Formula & Symmetry & System & Method & Remark & Result & experimental value \\
\hline
Cd$_{5}$ZnTe$_{6}$ & P31m & neutral point defect V$_{\mathrm{Te}}$ (site 1 of 3), 36-atom cell, from the pure elements & AM05 & doubtful: it includes the strain energy of another functional's geometry & formation energy 2.67 eV & - \\
CaCl$_{2}$ (calcium dichloride) & Fm$\bar{3}$m & (111) facet, 7.6 Å film & HSE06@PBE & - & theoretical smallest direct gap 6.820 eV & bulk CaCl2 (Pnnm): band gap 10.5 eV (single crystal, XPS and quantum yield) \\